First-principles data

trigonal Ba<sub>3</sub>Y<sub>2</sub>MoO<sub>9</sub> [P-3m1] was studied in r2SCAN+rVV10, where its calculated widest gap in the density of states around E<sub>F</sub> equals 2.224 eV and its calculated highest occupied to lowest unoccupied eigenvalue gap equals 2.224 eV.

Within HSE06 hybrid DFT, the point defect W<sub>Mo</sub> (site 2 of 4) in rhombohedral TaMo<sub>7</sub> [R-3m] (1-in-28 replacement) is found to have a substitution energy of 0.0 eV.